First-principles data

[r2SCAN+rVV10 shifted to the HSE06 gap] Rb2GeBr2F4 (#139): refractive index for 589 nm light polarised normal to the c axis = 1.54, refractive index along the c axis at 589 nm = 1.65
[r²SCAN] PdAu5Sn8 (#82): Pd 4d partial density of states at the Fermi level per eV per Pd atom = 0.21, Au 5d partial density of states at the Fermi level per eV per Au atom = 0.079, Sn 5s partial density of states at the Fermi level per eV per Sn atom = 0.097, Sn 5p partial density of states at the Fermi level per eV per Sn atom = 0.41
[r2SCAN+U+rVV10 shifted to the HSE06 gap] WBr2Cl2 (C2/m): principal index of refraction at λ = 589 nm with vibration direction 60° from c = 2.22, refractive index at 589 nm in a direction 22° from the a axis = 2.63, refractive index at 589 nm nearly normal to the ac plane = 2.80
[r²SCAN] Fe4Ni15Ru (#123): shortest Fe–Ni distance = 2.48 Å, shortest Ni–Ni distance = 2.48 Å, shortest Ni–Ru distance = 2.50 Å
[r2SCAN+U] beta-sodium titanium pyrophosphate: titanium 3d occupation number per atom = 2.0, mean energy of the filled titanium 3d states measured from the valence band edge = -3.33 eV, phosphorus 3p occupation number per atom = 1.0, mean energy of the filled phosphorus 3p states measured from the valence band edge = -7.44 eV, oxygen 2p occupation number per atom = 4.9, mean energy of the filled oxygen 2p states measured from the valence band edge = -5.28 eV
[r²SCAN] LiSnO(AsO4) (#15): ⟨V_Bader⟩(Li) = 3.3 Å^3, ⟨V_Bader⟩(Sn) = 9.8 Å^3, ⟨V_Bader⟩(As) = 7.8 Å^3, ⟨V_Bader⟩(O) = 16.1 Å^3
[r²SCAN] ScZrPd2 (#123): G-modulus = 29.0 GPa, Young's modulus = 81.0 GPa, Poisson coefficient = 0.40, ρ_calc = 7.97 g/cm³, bulk modulus (K) = 129 GPa, universal anisotropy index (5G_V/GR + KV/KR − 6) = 0.92
[r²SCAN] cadmium phosphate (#14): electron density-of-states effective mass = 0.41 m_e, electron effective density of states (Nc) at room temperature = 6.5e+18 cm^-3, energy difference between the first and second conduction bands = 1.86 eV, effective mass of holes = 1.7 m_e, valence band DOS mass = 1.8 m_e, VB effective density of states at room temperature = 6.1e+19 cm^-3
[r2SCAN+rVV10] GaI2 (R3c): shortest Ga–I distance = 2.54 Å
[r2SCAN+rVV10 shifted to the HSE06 gap] C8H8F6N2O4S2 (#9): direct-transition absorption onset at α = 1 × 10⁴ cm⁻¹ = 5.80 eV, calculated absorption edge offset above Eg = 0.00 eV, direct-transition absorption onset at α = 10 × 10⁴ cm⁻¹ = 5.97 eV, optical absorption coefficient for vertical transitions at a wavelength of 589 nm = 0.00 per μm, ideal solar cell efficiency for a 0.5 μm thick absorber with direct absorption only = 0.0 %
[HSE06] Li2HPO3·H2O (#14): calculated Eg = 7.9 eV
[r²SCAN] Zr2Ni2InSb (I-42d): electric field gradient Vzz at Sb = 2.14 ×10²¹ V/m², EFG asymmetry parameter η at the Sb site = 0.00, absolute value of the nuclear quadrupole coupling constant of antimony = 28.1 MHz, Sb NQR frequency ν_NQR (highest line) = 8.42 MHz
[r2SCAN+rVV10] PbEuBr4 (R-3m): bromine 4p occupation number per atom = 5.4, centroid of the occupied Br 4p PDOS (EF = 0) = -4.61 eV
[HSE06] potassium oxalate (#55): calculated Eg = 4.4 eV
[HSE06] Rb6SiF12 (R-3): calculated Eg = 0.0 eV
[r²SCAN] Ta3W (#8): atomic volume = 17 Å3/atom
[r2SCAN+rVV10] C12H2AgCl2N4 (P2/c): C44 = 6.0 GPa, C55 = 10.2 GPa, C66 = 10.4 GPa, C15 = -0.2 GPa, C25 = -0.8 GPa, C35 = 5.0 GPa
[r²SCAN] TaFe4Co (F-43m): tantalum 5d occupation number per atom = 4.1, centroid of the occupied Ta 5d PDOS (EF = 0) = -2.82 eV, iron 3d occupation number per atom = 6.8, centroid of the occupied Fe 3d PDOS (EF = 0) = -2.60 eV, cobalt 3d occupation number per atom = 7.7, centroid of the occupied Co 3d PDOS (EF = 0) = -2.60 eV
[r²SCAN] ordered YbIn1.5Ga0.5 (#156): indium 5p occupation number per atom = 2.1, centroid of the occupied In 5p PDOS (EF = 0) = -2.92 eV, gallium 4s occupation number per atom = 1.0, centroid of the occupied Ga 4s PDOS (EF = 0) = -6.73 eV, gallium 4p occupation number per atom = 2.1, centroid of the occupied Ga 4p PDOS (EF = 0) = -2.86 eV
[r²SCAN] BaLa2In6 (#191): K0 = 46 GPa
[r²SCAN] Ni2BiTe (#187): Ni 3d partial density of states at the Fermi level per eV per Ni atom = 0.74, Bi 6s partial density of states at the Fermi level per eV per Bi atom = 0.090, Bi 6p partial density of states at the Fermi level per eV per Bi atom = 0.30, Te 5s partial density of states at the Fermi level per eV per Te atom = 0.045, Te 5p partial density of states at the Fermi level per eV per Te atom = 0.49
[r2SCAN+rVV10] C12H6O4·2H2O (#2): calculated direct band gap = 2.98 eV
[r2SCAN+rVV10] C20H20S2 (#2): average electron effective mass = 5.40 m_e
[r²SCAN] YHfPd2 (P4/mmm): absorption cross section per unit volume of a small sphere in water from 400 to 700 nm = 28 μm²/μm³, absorption cross section per unit volume of a small sphere in water from 700 to 1350 nm = 6.9 μm²/μm³
[r2SCAN+U] Fr2TlCoF6 (#71): electric field gradient Vzz at Fr = -1.90 ×10²¹ V/m², EFG asymmetry parameter η at the Fr site = 0.93, electric field gradient Vzz at Tl = -1.98 ×10²¹ V/m², EFG asymmetry parameter η at the Tl site = 0.43, electric field gradient Vzz at Co = 23.2 ×10²¹ V/m², EFG asymmetry parameter η at the Co site = 0.09
[r²SCAN] La2Cu4Ga3Si (P-4m2): imaginary part of the interband dielectric function at 3 eV = 9.3, imaginary part of the interband dielectric function at 5 eV = 8.0
[r²SCAN] Ca3Pd3Al (#63): imaginary part of the interband dielectric function at 0.5 eV = 90, imaginary part of the interband dielectric function at 0.75 eV = 57, imaginary part of the interband dielectric function at 1 eV = 30, imaginary part of the interband dielectric function at 1.25 eV = 21, imaginary part of the interband dielectric function at 1.5 eV = 13, imaginary part of the interband dielectric function at 2 eV = 6.0
[r2SCAN+rVV10 shifted to the HSE06 gap] RbKZn2P2 (P-3m1): long-wavelength refractive index = 2.60, ε∞ = 6.74, refractive index at a wavelength of 589 nm = 2.96, birefringence in the long-wavelength limit = 0.615, optical anisotropy Δn (589 nm) = 0.925, direct-transition absorption onset at α = 1 × 10⁴ cm⁻¹ = 1.67 eV
[r2SCAN shifted to the HSE06 gap] Rb2PuO3 (#12): direct-transition absorption onset at α = 1 × 10⁴ cm⁻¹ = 2.82 eV, calculated absorption edge offset above Eg = 0.00 eV, direct-transition absorption onset at α = 10 × 10⁴ cm⁻¹ = 3.04 eV, optical absorption coefficient for vertical transitions at a wavelength of 589 nm = 0.00 per μm, ideal solar cell efficiency for a 0.5 μm thick absorber with direct absorption only = 6.8 %
[r2SCAN+rVV10] chlorine trifluoride (#62): ΔE_hull = 0.0 meV per atom, atomisation energy per atom = 1.73 eV atom⁻¹, ρ_calc = 2.78 g/cm³; vs measured: density = 2.53 g/cm³ (solid, 153 K)
[r2SCAN+rVV10] Hg3Ga2I2 (#10): electronic density of states at the Fermi level N(EF) = 0.21 per eV per atom
[r²SCAN] NH4B3O5 (#15): electron density-of-states effective mass = 0.63 m_e, electron effective density of states (Nc) at room temperature = 1.2e+19 cm^-3, energy difference between the first and second conduction bands = 1.23 eV, effective mass of holes = 4.3 m_e, valence band DOS mass = 5.0 m_e, VB effective density of states at room temperature = 2.8e+20 cm^-3